Calculated properties

crystal  symmetry  system  functional  result  lab value
rhombohedral Rh (elemental rhodium)  No. 166  -  BEEF-vdW  calculated band gap 0.0 eV  Rh (phase not stated): band gap = 0 eV (a metal, no gap)
rhombohedral CdGeMn$_2$O$_6$  No. 146  -  PET-OMat-S (machine-learned potential)  elastic constant C44 41.75 GPa; Poisson's ratio (Hill average) 0.325; longitudinal speed of sound in a polycrystal 6.183 km/s; transverse speed of sound in a polycrystal 3.145 km/s; elastic Debye temperature 467.5 K  -
monoclinic Al$_2$La$_2$N$_2$PdPt  No. 11  -  GGA-PBEsol  density of states within about 0.4 eV of the Fermi level 0.353 states/eV per atom  -
monoclinic MgO$_4$Sr  No. 5  +1.5% biaxial strain in the (100) plane, other dimensions held  AM05  hole mass (harmonic mean over directions) 1.946 m_e  -